- SiO2/Si(001) (model 2), Si dangling bond (backed by three Si, a centre of the Pb family) with added H near the interface, 1.1 Å from interface 1 on the Si side: HSE (remark: one site in one model; a lower structure may be missing; this method missed its lab check) binding energy (positive if bound) relative to interstitial H 7.0 Å into the Si (Fermi level at the VBM of Si) 1.92 eV, binding energy (positive if bound) relative to interstitial H 7.0 Å into the Si (Fermi level at mid-gap of Si) 2.48 eV, binding energy (positive if bound) relative to interstitial H 7.0 Å into the Si (Fermi level at the CBM of Si) 2.18 eV